Calculated properties

r²SCAN+rVV10 predicts that SbSiSe4 [P-1] has a mass per unit volume of 4.25 g/cm³, a formation energy with respect to competing phases of 47 meV per atom and a cohesive energy of the solid of 3.40 eV/atom. r²SCAN+rVV10 gives Ca1 P2 Sn1 [I-42d] a mass per unit volume of 3.49 g/cm³, a formation energy with respect to competing phases of 143 meV per atom and a cohesive energy of the solid of 3.80 eV/atom. DFT-r2SCAN predicts that Hf2 Li4 S6 Ti1 [P21/m] has a mass per unit volume of 4.84 g/cm³, a formation energy with respect to competing phases of 131 meV per atom, a cohesive energy of the solid of 4.72 eV/atom and a density of states at the Fermi level of 0.20 per eV per atom. DFT-PBEsol gives Ni3 P3 V1 [Pbam] a mass per unit volume of 6.27 g/cm³ and a density of states at the Fermi level of 0.42 per eV per atom. r²SCAN+rVV10 predicts that Al2 Ge1 Si1 Te6 [R3] has a mass per unit volume of 5.23 g/cm³, a formation energy with respect to competing phases of -3 meV per atom and a cohesive energy of the solid of 3.45 eV/atom. r²SCAN+rVV10 gives PtAlCrSe4 [P3m1] a mass per unit volume of 6.51 g/cm³, a formation energy with respect to competing phases of 87 meV per atom, a cohesive energy of the solid of 4.19 eV/atom and a density of states at the Fermi level of 0.16 per eV per atom. r²SCAN+U gives Li7 Mo4 O24 Ta1 Tc3 [R3] a mass per unit volume of 5.30 g/cm³. DFT-r2SCAN gives C2 Hf1 W1 [P63/mmc] a mass per unit volume of 14.35 g/cm³, a formation energy with respect to competing phases of 18 meV per atom, a cohesive energy of the solid of 8.00 eV/atom and a density of states at the Fermi level of 0.03 per eV per atom. r²SCAN+rVV10 predicts that Cu1 Li1 Si1 Te4 Tl2 [Ima2] has a mass per unit volume of 6.37 g/cm³, a formation energy with respect to competing phases of 42 meV per atom and a cohesive energy of the solid of 3.14 eV/atom. DFT-r2SCAN predicts that Ru1 Si3 [C2/m] has a mass per unit volume of 5.27 g/cm³, a formation energy with respect to competing phases of 293 meV per atom, a cohesive energy of the solid of 5.21 eV/atom and a density of states at the Fermi level of 0.29 per eV per atom. DFT-r2SCAN gives Au2 In1 La1 O4 [P212121] a mass per unit volume of 8.98 g/cm³, a formation energy with respect to competing phases of 106 meV per atom and a cohesive energy of the solid of 4.80 eV/atom. DFT-r2SCAN gives Ag6 Ba1 V1 [P4/nmm] a mass per unit volume of 8.00 g/cm³, a formation energy with respect to competing phases of 198 meV per atom, a cohesive energy of the solid of 2.92 eV/atom and a density of states at the Fermi level of 0.46 per eV per atom.